First-principles data

Mo<sub>3</sub>As (#223), same cell size and shape as Nb<sub>3</sub>As by DFT-LDA -> calculated band-gap energy 0.0 eV
Al<sub>5</sub>P<sub>2</sub>Sb<sub>3</sub> (#119) by HISS -> calculated band-gap energy 1.6 eV
NbMo3 (P4/mmm) by HSE06 hybrid DFT -> calculated band-gap energy 0.0 eV
Sc<sub>4</sub>C<sub>2</sub>SbAs (#187) by HSE06 hybrid DFT -> calculated band-gap energy 0.0 eV
Hf<sub>2</sub>CN<sub>4</sub> (#164), uniaxial [0001] strain of +2% by DD-PBE0 -> calculated band-gap energy 3.5 eV
Al<sub>2</sub>NiFe (#123) by mBEEF -> calculated band-gap energy 0.0 eV
Al<sub>3</sub>Sc<sub>2</sub>YN<sub>6</sub> (#164) by r2SCAN+rVV10 -> calculated band-gap energy 0.4 eV
In<sub>2</sub>ScGaN<sub>4</sub> (#8), (100) biaxial strain, ε = -2% by HSE06 hybrid DFT -> calculated band-gap energy 2.4 eV